First-principles data

r2SCAN run on monoclinic NiRu₃W₂ in Cm, (100) plane strained biaxially by +1.2% finished: longest Ni–neighbour distance in the first coordination sphere = 2.762 Å, perpendicular strain ε⊥ along the (100) normal = -1.111 %
r2SCAN run on monoclinic VNiO₄ in P2/c, -0.75% strain applied along the [010] axis finished: longest Ni–neighbour distance in the first coordination sphere = 1.957 Å, average strain perpendicular to the loading direction = 0.235 %
PBEsol run on MnCoNi2 in Pmmm, -0.75% biaxial strain in the (001) plane finished: longest Ni–neighbour distance in the first coordination sphere = 2.536 Å, perpendicular strain ε⊥ along the (001) normal = 0.478 %
PBEsol run on monoclinic Ni₃Pt₄Co₃Mn₂ in P2/m, (001) plane strained biaxially by +3% finished: longest Ni–neighbour distance in the first coordination sphere = 2.793 Å, perpendicular strain ε⊥ along the (001) normal = -4.132 %
PBEsol run on orthorhombic Ni₅Co₄FeMn₂ in Pmm2, (001) plane strained biaxially by +1.5% finished: longest Ni–neighbour distance in the first coordination sphere = 2.512 Å, perpendicular strain ε⊥ along the (001) normal = -1.685 %
PBEsol run on orthorhombic Ni₃Rh₂ in Immm finished: longest Ni–neighbour distance in the first coordination sphere = 2.601 Å
PBEsol run on orthorhombic Ni₃Cr in Pmmm, (001) plane strained biaxially by +0.5% finished: longest Ni–neighbour distance in the first coordination sphere = 2.475 Å, perpendicular strain ε⊥ along the (001) normal = -0.400 %
r2SCAN run on NiAg5In4 in C2/m, +1.2% biaxial strain in the (001) plane finished: longest Ni–neighbour distance in the first coordination sphere = 2.758 Å, perpendicular strain ε⊥ along the (001) normal = -1.173 %
r2SCAN run on orthorhombic Ni₃Sb₂ in Ibam finished: longest Ni–neighbour distance in the first coordination sphere = 3.191 Å
r2SCAN run on monoclinic BiNiNb₂ in P2₁/m, (010) plane strained biaxially by +1% finished: longest Ni–neighbour distance in the first coordination sphere = 2.643 Å, perpendicular strain ε⊥ along the (010) normal = -1.184 %
PBEsol run on orthorhombic AlNi₆Fe₅ in Immm, +1.5% strain applied along the [001] axis finished: longest Ni–neighbour distance in the first coordination sphere = 2.558 Å, average strain perpendicular to the loading direction = -0.550 %
r2SCAN run on orthorhombic Ni₃B₂ in Immm, +1% strain applied along the [001] axis finished: longest Ni–neighbour distance in the first coordination sphere = 2.767 Å, average strain perpendicular to the loading direction = -0.282 %
r2SCAN run on monoclinic PtNiTe₁₀ in C2/m, (001) plane strained biaxially by -1% finished: longest Ni–neighbour distance in the first coordination sphere = 2.630 Å, perpendicular strain ε⊥ along the (001) normal = 0.637 %
PBEsol run on Pd3CoPtNi5 in Pm, +3% biaxial strain in the (001) plane finished: longest Ni–neighbour distance in the first coordination sphere = 2.895 Å, perpendicular strain ε⊥ along the (001) normal = -2.788 %
r2SCAN run on orthorhombic Al₃Cu₂NiHfSc₂ in Amm2, (001) plane strained biaxially by +3.6% finished: longest Ni–neighbour distance in the first coordination sphere = 2.827 Å, perpendicular strain ε⊥ along the (001) normal = -3.140 %
PBEsol run on orthorhombic Ni₃MnSc₂ in Cmmm finished: longest Ni–neighbour distance in the first coordination sphere = 3.200 Å
PBEsol run on Mn7Ni in Pmmm, +1.5% biaxial strain in the (001) plane (remark: doubtful) finished: longest Ni–neighbour distance in the first coordination sphere = 2.509 Å, perpendicular strain ε⊥ along the (001) normal = -1.350 %
r²SCAN+rVV10 run on monoclinic C₁₀H₂₄N₂NiO₆ in C2 finished: longest Ni–neighbour distance in the first coordination sphere = 2.067 Å
r2SCAN run on monoclinic Ni₃ZrGe₂Si₂ in Pm, [010]–[100] shear strain: +5.4% (remark: doubtful) finished: longest Ni–neighbour distance in the first coordination sphere = 2.953 Å
r2SCAN run on orthorhombic CuNiRu in Imm2, at 2.5 GPa finished: longest Ni–neighbour distance in the first coordination sphere = 2.616 Å, volumetric strain = -1.056 %
PBEsol run on orthorhombic Ni₅Zn in Cmmm, +1.5% strain applied along the [100] axis finished: longest Ni–neighbour distance in the first coordination sphere = 2.508 Å, average strain perpendicular to the loading direction = -0.546 %
PBEsol run on orthorhombic Ni₅PtFe₂ in Cmmm, (001) plane strained biaxially by +1% finished: longest Ni–neighbour distance in the first coordination sphere = 2.651 Å, perpendicular strain ε⊥ along the (001) normal = -1.198 %
r2SCAN run on orthorhombic Ni₃Mo in Pmmn, (010) plane strained biaxially by -1.2% finished: longest Ni–neighbour distance in the first coordination sphere = 2.549 Å, perpendicular strain ε⊥ along the (010) normal = 0.975 %
r2SCAN run on BaAgNiAl5 in C2/m, -1.5% uniaxial strain along [010] finished: longest Ni–neighbour distance in the first coordination sphere = 2.527 Å, average strain perpendicular to the loading direction = 0.279 %